Calculated properties

CsAgSe in P4/nmm / r2SCAN+rVV10, harmonic / softest cell-doubling zone-boundary phonon in r2SCAN (imaginary frequencies given as negative): 18 cm^-1 / highest Γ-point phonon frequency without LO-TO splitting (r2SCAN): 137 cm^-1 / r2SCAN frequency of the lowest optical mode at Γ (negative values denote imaginary frequencies): 30 cm^-1 / r²SCAN mean phonon frequency: 80 cm^-1 / DFT-r2SCAN zero point energy: 14.8 meV/atom / ω_upper/ω_lower of the lowest phonon gap (r2SCAN, 1 if none): 1.13
TlAgI2 in I4/mcm / r2SCAN+rVV10, harmonic / softest cell-doubling zone-boundary phonon in r2SCAN (imaginary frequencies given as negative): 21 cm^-1 / highest Γ-point phonon frequency without LO-TO splitting (r2SCAN): 133 cm^-1 / r2SCAN frequency of the lowest optical mode at Γ (negative values denote imaginary frequencies): 23 cm^-1 / r²SCAN mean phonon frequency: 62 cm^-1 / DFT-r2SCAN zero point energy: 11.5 meV/atom / ω_upper/ω_lower of the lowest phonon gap (r2SCAN, 1 if none): 1
MgHg2CdSe4 in I-42m / r2SCAN+rVV10, harmonic / softest cell-doubling zone-boundary phonon in r2SCAN (imaginary frequencies given as negative): 8 cm^-1 / highest Γ-point phonon frequency without LO-TO splitting (r2SCAN): 281 cm^-1 / r2SCAN frequency of the lowest optical mode at Γ (negative values denote imaginary frequencies): 20 cm^-1 / r²SCAN mean phonon frequency: 130 cm^-1 / DFT-r2SCAN zero point energy: 24.1 meV/atom / ω_upper/ω_lower of the lowest phonon gap (r2SCAN, 1 if none): 1.18